formula, case, functional, remark, result
the reaction TaBr* + H* → Ta* + HBr* on Si-terminated TaSi2(10-12), -, rev-vdW-DF2, this method puts whole depositions too far uphill, ΔE of reaction with adsorbates at infinite separation 2.74 eV
the reaction NbF2* → NbF* + F* on Si-terminated NbSi2(10-12), -, rev-vdW-DF2, this method puts whole depositions too far uphill; the surface itself rearranges, ΔE of reaction with adsorbates at infinite separation -0.36 eV
decomposition of chemisorbed or physisorbed IrH(CO)3 to surface-bound Ir(CO)3 and H on Al/Ir-terminated IrAl(110), -, RPBE//rev-vdW-DF2, this method puts whole depositions too far uphill, ΔE of reaction with adsorbates at infinite separation -0.52 eV
bare Ru(0001), "reaction RuCpEt(CO)2 → Ru(C5H5)Et(CO)* + CO* (RuCpEt(CO)2 = dicarbonyl(cyclopentadienyl)(ethyl)ruthenium) at a full inhibitor layer of bis(dimethylamino)dimethylsilane (bound by SiMe2(NMe2)2 → SiC6H17N2* + ½ H2; 1.9 per nm²), less one molecule per cell,, 1.57 nm² cell", r2SCAN+rVV10, not checked against measurements, reaction energy from the separated reactants to the adsorbed products -3.22 eV
"amorphous Si36N22C28H54 (SiCN:H, [H] = 39 at.%)", "reaction Si-CH3 + CH3OH → Si-OCH3 + CH4 of one molecule with one Si-CH3 bond, at one 1.86 Å bond picked as typical, with the attacked Si bonded to 3 N and 1 C, and the leaving C to 3 H and 1 Si at angles of 109°, 112° and 113° to the bond", r2SCAN on r2SCAN+rVV10 geometries, the same calculation in r2SCAN+rVV10 missed its lab check on reaction energies; the glass is a bond-switching model, "energy change on reaction (starting from the free gas and the empty glass, by-product lost to the gas phase, negative if energetically favoured) -1.30 eV"
a-SiO2 (4.1 OH/nm²), "reaction [C2H3O2]* + HfCp(NMe2)3 → NMe2* + [C2H3O2]Hf(C5H5)(NMe2)2 (HfCp(NMe2)3 = (cyclopentadienyl)tris(dimethylamido)hafnium) at a full inhibitor layer of acetic acid (bound by AcOH + OH* → C2H3O2* + H2O; 3.4 per nm²), less one molecule per cell,, 1.45 nm² cell", HSE06-D3(BJ)//r2SCAN+rVV10, not checked against measurements; one patch of a glass that a learned potential made; the separated products may be too high; the slab has a lower form, ΔE_rxn (separated reactants → separated products) -0.34 eV
slab of Si(110) whose top-layer atoms are each capped with one H, "etch step F2(g) → F (on a further H) + F (on the site's own Si), with the surface's Si-Si (the named bond) and Si-H parted, which frees HF (the first reaction of F2 near the Si-Si back bond of (*Si)(*SiH)2SiF), 1.25 nm² cell", rev-vdW-DF2//r2SCAN+rVV10, not checked against measurements, energy change on forming the product from the separated reactants -5.89 eV
the reaction CH2CNCH2* → CH2CNCH* + H* on Al-terminated RuAl(100), -, rev-vdW-DF2, not checked against measurements, ΔE of reaction with adsorbates at infinite separation 1.01 eV
Si0.5Ge0.5(100)(2×1) at 1 ML Cl coverage (one Cl on each dimer atom), "reaction AsH3 → AsH2* + H*, 1.22 nm² cell", HSE06-D3(BJ)//r2SCAN+rVV10, not checked against measurements; one random arrangement of the alloy, reaction energy from the separated reactants to the adsorbed products 0.09 eV
reaction AlCpI2* → AlI2* + (Cp)* on Al/Co-terminated CoAl(110), -, rev-vdW-DF2, "this method puts whole depositions too far uphill; a bond is so stretched that an adsorbate may be little more than its pieces; close to its periodic image, so may depend on the cell's size", ΔE of reaction with adsorbates at infinite separation 0.35 eV
bare bixbyite In2O3(111), "reaction HfCl4 → HfCl3* + Cl* (dissociative adsorption), 1.78 nm² cell", HSE06-D3(BJ)//r2SCAN+rVV10, not checked against measurements, "best-site reaction energy, separated reactants to product (best of the sites found) -3.78 eV"
bare Cu(111), "reaction Hf(NMe2)4 → C8H23HfN4* + H* (by C-H scission; Hf(NMe2)4 = tetrakis(dimethylamido)hafnium) at a full inhibitor layer of acetic acid (bound by AcOH → C2H3O2* + ½ H2; 6.7 per nm²), less one molecule per cell,, 1.48 nm² cell", rev-vdW-DF2//r2SCAN+rVV10, "not checked against measurements; a product has no bond to the surface, and might desorb", reaction energy from the separated reactants to the adsorbed products 0.36 eV
reaction SiOC(CH3)(CHC(CH3)(O))* → acac* + Si* on Ni/Si-terminated NiSi(111), acac: acetylacetonate, optB88-vdW//rev-vdW-DF2, not checked against measurements; the surface itself rearranges, ΔE of reaction with adsorbates at infinite separation -0.49 eV
ZnCl* + H* → Zn* + HCl* on the Rh(111) surface, -, r2SCAN+rVV10//rev-vdW-DF2, this method puts whole depositions too far uphill; the slab's lower magnetic state isn't used, ΔE of reaction with adsorbates at infinite separation 1.50 eV
the reaction SiHOC(CH3)(CHC(CH3)(O))* → acac* + SiH* on Ru/Si-terminated CsCl-type RuSi(110), acac: acetylacetonate, r2SCAN+rVV10//rev-vdW-DF2, not checked against measurements, ΔE of reaction with adsorbates at infinite separation 0.58 eV
CH2OH* fragmentation step giving CH2* + OH* on an Co(0001) slab, -, r2SCAN+rVV10//rev-vdW-DF2, not checked against measurements, ΔE of reaction with adsorbates at infinite separation -0.97 eV
the reaction CHCH2OH* → CCH2OH* + H* on Ir(111), -, rev-vdW-DF2, not checked against measurements, ΔE of reaction with adsorbates at infinite separation -0.43 eV
elementary step MoN(CO)* → MoN* + CO* on the Mo/N termination of β-Mo2N(001), -, rev-vdW-DF2, this method puts whole depositions too far uphill, ΔE of reaction with adsorbates at infinite separation -0.01 eV
w-CoO(0001) with a bridging OH density of 5.7 × 10¹⁴ cm⁻² (Co native oxide model), "reaction [C2H3O2]* + Hf(NMe2)4 → NMe2* + [C2H3O2]Hf(NMe2)3* (Hf(NMe2)4 = tetrakis(dimethylamido)hafnium) at a full inhibitor layer of acetic acid (bound by AcOH + OH* → C2H3O2* + H2O; 5.7 per nm²), 1.40 nm² cell", optB88-vdW//r2SCAN+rVV10, not checked against measurements; this method nearly closes the oxide's gap, reaction energy from the separated reactants to the adsorbed products -0.14 eV
"SiClF2_ad → SiClF_ad + F_ad on TiSi2(021) (C49 phase, Si termination, axes b > c > a)", -, rev-vdW-DF2, not checked against measurements, ΔE of reaction with adsorbates at infinite separation 0.01 eV
bare TiN(100), "reaction Ru(tmm)(CO)3 → Ru(tmm)(CO)2* + CO* (Ru(tmm)(CO)3 = tricarbonyl(trimethylenemethane)ruthenium) at a full inhibitor layer of 1-hexyne (bound by BuCCH → C6H9* + ½ H2; 5.6 per nm²), less one molecule per cell,, 1.78 nm² cell", r2SCAN+rVV10, not checked against measurements, reaction energy from the separated reactants to the adsorbed products -0.14 eV
hydroxylated m-HfO2(-111) with 2.3 terminal and 2.3 bridging OH/nm², "etch step HF(g) → F (on 1 Hf) + H (on 1 O) (HF splitting its H-F bond, starting over Hf and O), 1.31 nm² cell", rev-vdW-DF2//r2SCAN+rVV10, not checked against measurements, energy of the product relative to the separated reactants -1.57 eV
MoF* → Mo* + F* on Si-terminated Mo5Si3(110), -, rev-vdW-DF2, this method puts whole depositions too far uphill, ΔE of reaction with adsorbates at infinite separation 0.84 eV
amorphous MoO3 with 4.1 × 10¹⁴ OH/cm² (model of Mo native oxide), "reaction O-H* + Ru(EtCp)(NC4H4) → O-Ru(EtCp)* + pyrrole (Ru(EtCp)(NC4H4) = (ethylcyclopentadienyl)(pyrrolyl)ruthenium), 1.46 nm² cell", r2SCAN+rVV10, not checked against measurements; one patch of a glass that a learned potential made, ΔE_rxn (separated reactants → separated products) -0.79 eV
H2O* dissociation to OH* + H* on O/Mo(110) with 10.7 O atoms/nm², 1.12 nm² cell, optB88-vdW//rev-vdW-DF2, not checked against measurements; the layer rearranges into a lower form than its reference; the layer has a lower arrangement that the search missed, ΔE of reaction with adsorbates at infinite separation -0.94 eV
a-Si:H with 10 at.% H (H12Si108 model), "reaction Si-Si + H2O → Si-OH + H-Si of one molecule with one Si-Si bond, at one 2.45 Å bond picked for a low transition state, with the attacked Si bonded to 1 H and 3 Si, and the leaving Si to 4 Si at angles of 109°, 119° and 122° to the bond", rev-vdW-DF2 on r2SCAN+rVV10 geometries, the same calculation in r2SCAN+rVV10 missed its lab check on reaction energies; a learned potential made the glass; some cells of the glass have a lower form; includes a settling of the glass itself, overall reaction energy from the free gas molecule and guest-free glass to the product (negative if downhill) -1.71 eV
a-TiO2 (4.1 OH/nm²), "reaction [C6H6N]* + TiCl4 → Cl* + [C6H6N]TiCl3 at a full inhibitor layer of aniline (bound by aniline + OH* → C6H6N* + H2O; 2.7 per nm²), 1.46 nm² cell", rev-vdW-DF2//r2SCAN+rVV10, not checked against measurements; one patch of a glass that a learned potential made, ΔE_rxn (separated reactants → separated products) 0.10 eV
otherwise uncovered germanium (001) surface with 2×1 periodicity, "reaction SiH2* → Si* + H2(g) (elimination from an adsorbed fragment; the group's H leaves with one of its own H atoms) bridging the two atoms of one dimer (Ge and Ge), 2.56 nm² cell", r2SCAN+rVV10, not checked against measurements, "energy change of reaction, final state = separated products 1.41 eV; ΔE_rxn (adsorbed products, before desorption) 1.36 eV; energy needed to release the adsorbed product into the gas phase 0.05 eV"
SiN(CH3)2_ads + H_ads → HN(CH3)2_ads + Si_ads on silicon-terminated IrSi(011) (lattice constants b < a < c), -, rev-vdW-DF2, not checked against measurements, ΔE of reaction with adsorbates at infinite separation -0.10 eV
elementary step CH2NH* → CH2* + NH* on Ni-terminated δ-phase Ni2Si(100) (b < a < c setting), -, RPBE//rev-vdW-DF2, not checked against measurements, ΔE of reaction with adsorbates at infinite separation 0.25 eV
reaction Sc(N(CH3)2)2* → Sc(CH3NCH2)(N(CH3)2)* + H* on Al/Sc-terminated Al3Sc(111), -, rev-vdW-DF2, this method puts whole depositions too far uphill, ΔE of reaction with adsorbates at infinite separation -0.03 eV
"GaN(0001), with three F for every four top Ga atoms", "etch step *GaF2 + HCl(g) → *GaF2-Cl + H (on 1 N) (HCl splitting its H-Cl bond), 1.05 nm² cell", HSE06-D3(BJ)//r2SCAN+rVV10, not checked against measurements; other bonds change too; the polar slab has an unscreened field, energy of the product relative to the separated reactants -0.73 eV